| crystal | case | theory | remark | result |
|---|---|---|---|---|
| clean (0001) surface of ruthenium | reaction Ru(tmm)(CO)3 → Ru(tmm)(CO)2* + CO* (Ru(tmm)(CO)3 = tricarbonyl(trimethylenemethane)ruthenium) at a full inhibitor layer of pentanenitrile (bound by BuCN → C5H8N* + ½ H2; 2.5 per nm²), 10 Pa gas pressure, 1.57 nm² cell | transition-state theory on optB88-vdW//r2SCAN+rVV10 | not checked against measurements; from a constrained structure, not a true saddle; the inhibitors move aside, over an unknown barrier; the product can fall back, so it assumes a further step that takes 1 s; the top may be a constrained point on the way into the layer; with estimated vibrations | log10 of net reaction events per site per second at 150 °C, disregarding competing reactions -7.8; log10 of net reaction events per site per second at 250 °C, disregarding competing reactions -8.9; log10 of net reaction events per site per second at 350 °C, disregarding competing reactions -9.8 |
| clean (001) surface of C54-TiSi2 | reaction Mo(MeCp)(CO)2(NO) → O* + C8H7MoNO2* (Mo(MeCp)(CO)2(NO) = dicarbonyl(methylcyclopentadienyl)(nitrosyl)molybdenum), 10 Pa gas pressure, 1.57 nm² cell | transition-state theory on rev-vdW-DF2//r2SCAN+rVV10 | this method missed its lab check on sticking probabilities; other bonds change too; the adsorbed molecule has a nearly broken bond; the slab has a lower form | log10 of net reaction events per site per second at 150 °C, disregarding competing reactions 4.2; log10 of net reaction events per site per second at 250 °C, disregarding competing reactions 4.2; log10 of net reaction events per site per second at 350 °C, disregarding competing reactions 4.1; log10 of net reaction events per site per second at 450 °C, disregarding competing reactions 4.1 |
| OH-terminated amorphous HfO2 (6.7 OH nm⁻²) | reaction O-H* + Hf(NEtMe)4 → O-Hf(NEtMe)3* + HNEtMe (Hf(NEtMe)4 = tetrakis(ethylmethylamido)hafnium) at a full inhibitor layer of (dimethylamino)trimethylsilane (bound by SiMe3(NMe2) + H* → SiC3H9* + C2H7N; 2.5 per nm²), less one molecule per cell,, 10 Pa gas pressure, 1.19 nm² cell | transition-state theory on optB88-vdW//r2SCAN+rVV10 | not checked against measurements; crowded by its periodic images; one patch of a glass that a learned potential made; the top may be a constrained point on the way into the layer; with estimated vibrations | log10 of net reaction events per site per second at 150 °C, disregarding competing reactions -1.1; log10 of net reaction events per site per second at 250 °C, disregarding competing reactions -1.7; log10 of net reaction events per site per second at 350 °C, disregarding competing reactions -2.8 |
| OH-terminated amorphous SiO2 (4.1 OH nm⁻²) | reaction Mo(CO)6 → Mo(CO)5* + CO at a full inhibitor layer of trimethoxy(phenyl)silane (bound by SiPh(OMe)3 + H* → SiC8H11O2* + CH4O; 2.1 per nm²), 10 Pa gas pressure, 1.45 nm² cell | transition-state theory on optB88-vdW//r2SCAN+rVV10 | not checked against measurements; from a constrained structure, not a true saddle; one patch of a glass that a learned potential made; the slab has a lower form; with estimated vibrations | log10 of net reaction events per site per second at 150 °C, disregarding competing reactions -14.7; log10 of net reaction events per site per second at 250 °C, disregarding competing reactions -12.0; log10 of net reaction events per site per second at 350 °C, disregarding competing reactions -10.1 |
| clean (111) surface of copper | reaction C5H9O2* + H2O → tBuCOOH + OH* at a full inhibitor layer of pivalic acid (bound by tBuCOOH → C5H9O2* + ½ H2; 3.4 per nm²), 10 Pa gas pressure, 1.48 nm² cell | transition-state theory on optB88-vdW//r2SCAN+rVV10 | r2SCAN+rVV10 missed its lab check on layers' densities and losses; a higher saddle may lie on the way | log10 of net reaction events per site per second at 150 °C, disregarding competing reactions -2.6; log10 of net reaction events per site per second at 250 °C, disregarding competing reactions -0.9; log10 of net reaction events per site per second at 350 °C, disregarding competing reactions 0.3; log10 of net reaction events per site per second at 450 °C, disregarding competing reactions 1.1 |
| clean (111) surface of platinum | reaction Ru(tmm)(CO)3 → Ru(tmm)(CO)2* + CO* (Ru(tmm)(CO)3 = tricarbonyl(trimethylenemethane)ruthenium) at a full inhibitor layer of butanethiol (bound by BuSH → C4H9S* + ½ H2; 5.4 per nm²), less one molecule per cell,, 10 Pa gas pressure, 1.67 nm² cell | transition-state theory on r2SCAN+rVV10 | not checked against measurements; a higher saddle may lie on the way; from a constrained structure, not a true saddle; the product can fall back, so it assumes a further step that takes 1 s; with estimated vibrations | log10 of net reaction events per site per second at 150 °C, disregarding competing reactions -11.4; log10 of net reaction events per site per second at 250 °C, disregarding competing reactions -11.8; log10 of net reaction events per site per second at 350 °C, disregarding competing reactions -12.1 |
| hydroxylated monoclinic ZrO2(-111), with 4.5 bridging OH per nm² | reaction O-[C5H13O2Si]* + MoO2Cl2 → O-MoO2Cl* + [C5H13O2Si]Cl* at a full inhibitor layer of trimethoxy(propyl)silane (bound by Si(nPr)(OMe)3 + H* → SiC5H13O2* + CH4O; 2.3 per nm²), less one molecule per cell,, 1.33 nm² cell, gas at 10 Pa | transition-state theory on optB88-vdW//r2SCAN+rVV10 | not checked against measurements; the product can fall back, so it assumes a further step that takes 1 s; with estimated vibrations | log10 of net reaction events per site per second at 250 °C, disregarding competing reactions -9.3; log10 of net reaction events per site per second at 400 °C, disregarding competing reactions -7.3; log10 of net reaction events per site per second at 550 °C, disregarding competing reactions -6.7 |
| OH-terminated amorphous TiO2 (4.1 OH nm⁻²) | reaction O-H* + MoCl5 → O-MoCl4* + HCl at a full inhibitor layer of 3-hexyne (bound by hexyne + H* → C6H11*; 2.7 per nm²), less one molecule per cell,, 10 Pa gas pressure, 1.46 nm² cell | transition-state theory on HSE06-D3(BJ)//r2SCAN+rVV10 | not checked against measurements; an unconfirmed saddle; its electronic state is in doubt; one patch of a glass that a learned potential made; the separated products may be too high; with estimated vibrations | log10 of net reaction events per site per second at 250 °C, disregarding competing reactions 2.6; log10 of net reaction events per site per second at 400 °C, disregarding competing reactions 2.7; log10 of net reaction events per site per second at 550 °C, disregarding competing reactions 2.3 |
| a-Si3N4 with an areal density of 4.3 per nm² for NH2 and 4.3 per nm² for NH | reaction [C6H4N3]* + MoCl5 → Cl* + [C6H4N3]MoCl4 at a full inhibitor layer of benzotriazole (bound by benzotriazole + NH2* → C6H4N3* + NH3; 3.4 per nm²), less one molecule per cell,, 10 Pa gas pressure, 1.16 nm² cell | transition-state theory on r2SCAN+rVV10 | not checked against measurements; its edge-sharing tetrahedra may be unusually reactive; one patch of a glass that a learned potential made; the slab has a lower form; with estimated vibrations | log10 of net reaction events per site per second at 250 °C, disregarding competing reactions -1.2; log10 of net reaction events per site per second at 400 °C, disregarding competing reactions -1.4; log10 of net reaction events per site per second at 550 °C, disregarding competing reactions -1.5 |
| OH-terminated amorphous Al2O3 (7.2 OH nm⁻²) | reaction O-[C2H6ClSi]* + MoCl5 → O-MoCl4* + [C2H6ClSi]Cl at a full inhibitor layer of dichlorodimethylsilane (bound by SiMe2Cl2 + H* → SiC2H6Cl* + HCl; 3.6 per nm²), 10 Pa gas pressure, 1.11 nm² cell | transition-state theory on r2SCAN+rVV10 | not checked against measurements; from a constrained structure, not a true saddle; one patch of a glass that a learned potential made; the final products' energy is unknown; the slab has a lower form; with estimated vibrations | log10 of net reaction events per site per second at 250 °C, disregarding competing reactions -31.7; log10 of net reaction events per site per second at 400 °C, disregarding competing reactions -25.2; log10 of net reaction events per site per second at 550 °C, disregarding competing reactions -21.0 |
| clean (110) surface of tungsten | reaction [S]* + SiH2I2 → I* + [S]SiH2I* at a full inhibitor layer of butanethiol (bound by BuSH → C4H9* + S* + ½ H2; 2.7 per nm²), 10 Pa gas pressure, 1.48 nm² cell | transition-state theory on r2SCAN+rVV10 | not checked against measurements; the product can fall back, so it assumes a further step that takes 1 s; with estimated vibrations | log10 of net reaction events per site per second at 250 °C, disregarding competing reactions -11.0; log10 of net reaction events per site per second at 400 °C, disregarding competing reactions -11.6; log10 of net reaction events per site per second at 550 °C, disregarding competing reactions -11.9 |
| OH-terminated amorphous Ta2O5 (4.7 OH nm⁻²) | reaction [C2H5O]* + Ru(EtCp)2 → EtCp* + [C2H5O]Ru(EtCp) (Ru(EtCp)2 = bis(ethylcyclopentadienyl)ruthenium) at a full inhibitor layer of ethanol (bound by EtOH + OH* → C2H5O* + H2O; 4.7 per nm²), less one molecule per cell,, 10 Pa gas pressure, 1.27 nm² cell | transition-state theory on rev-vdW-DF2//r2SCAN+rVV10 | not checked against measurements; no saddle was found; one patch of a glass that a learned potential made; the products lie above the transition state; the slab has a lower form; with estimated vibrations | log10 of net reaction events per site per second at 150 °C, disregarding competing reactions -26.6; log10 of net reaction events per site per second at 250 °C, disregarding competing reactions -20.8; log10 of net reaction events per site per second at 350 °C, disregarding competing reactions -16.9 |
| 4H-SiC(0001), with one H on each top Si atom | reaction Si-H* + MoO2Cl2 → Si-Cl* + MoHO2Cl, 0.98 nm² cell, gas at 10 Pa | transition-state theory on rev-vdW-DF2//r2SCAN+rVV10 | this method missed its lab check on sticking probabilities; on the hexagonally stacked one of this polytype's two terraces; with estimated vibrations | log10 of net reaction events per site per second at 150 °C, disregarding competing reactions -16.8; log10 of net reaction events per site per second at 250 °C, disregarding competing reactions -13.7; log10 of net reaction events per site per second at 350 °C, disregarding competing reactions -11.6; log10 of net reaction events per site per second at 450 °C, disregarding competing reactions -10.1 |
| clean (110) surface of molybdenum | reaction MoO2Br2 → MoO2Br* + Br* at a full inhibitor layer of acetic acid (bound by AcOH → C2H3O* + O* + ½ H2; 3.9 per nm²), 10 Pa gas pressure, 1.54 nm² cell | transition-state theory on rev-vdW-DF2//r2SCAN+rVV10 | not checked against measurements; an unconfirmed saddle; the product can fall back, so it assumes a further step that takes 1 s; with estimated vibrations | log10 of net reaction events per site per second at 250 °C, disregarding competing reactions 1.6; log10 of net reaction events per site per second at 400 °C, disregarding competing reactions -0.9; log10 of net reaction events per site per second at 550 °C, disregarding competing reactions -3.3 |
| Cu2O(100) with 5.6 bridging OH per nm² (a model of copper's native oxide) | reaction [C2H3O2]* + MoCl5 → Cl* + [C2H3O2]MoCl4* at a full inhibitor layer of acetic acid (bound by AcOH + OH* → C2H3O2* + H2O; 5.6 per nm²), 1.43 nm² cell, gas at 10 Pa | transition-state theory on r2SCAN+rVV10 | not checked against measurements; from a constrained structure, not a true saddle; its electronic state is in doubt; the product can fall back, so it assumes a further step that takes 1 s; the top may be a constrained point on the way into the layer; with estimated vibrations | log10 of net reaction events per site per second at 250 °C, disregarding competing reactions 0.2; log10 of net reaction events per site per second at 400 °C, disregarding competing reactions -2.8; log10 of net reaction events per site per second at 550 °C, disregarding competing reactions -4.7 |
| pristine (100) surface of TiN | reaction C2H3O2* → C2H3O* + O* at a full inhibitor layer of acetic acid (bound by AcOH → C2H3O2* + ½ H2; 5.6 per nm²), in-plane cell area 1.78 nm² | transition-state theory on r2SCAN+rVV10 | this method missed its lab check on layers' densities and losses; faster ways of decomposing weren't searched; the product can fall back, so it assumes a further step that takes 1 s; the products may lie far above their lowest places | log10 of net reaction events per site per second at 150 °C, disregarding competing reactions -23.5; log10 of net reaction events per site per second at 250 °C, disregarding competing reactions -19.0; log10 of net reaction events per site per second at 350 °C, disregarding competing reactions -16.0; log10 of net reaction events per site per second at 450 °C, disregarding competing reactions -13.8 |